Simulation summary

a collision-limit estimate on ωB97M-V//PBE0-D3(BJ) predicts that the gas-phase reaction GaCl3(AsH3) → GaCl3 + AsH3 (remark: not checked against measurements) has a log10 of the upper limit to the high-pressure-limit rate constant (s⁻¹) at 200 °C of 11.6 and a log10 of the upper limit to the high-pressure-limit rate constant (s⁻¹) at 300 °C of 12.5.

a collision-limit estimate on CCSD(T)//PBE0-D3(BJ) predicts that the gas-phase reaction SeCl → Se + Cl (remark: not checked against measurements) has a log10 of the upper limit to the high-pressure-limit rate constant (s⁻¹) at 200 °C of -12.6, a log10 of the upper limit to the high-pressure-limit rate constant (s⁻¹) at 300 °C of -7.8 and a log10 of the upper limit to the high-pressure-limit rate constant (s⁻¹) at 400 °C of -4.4.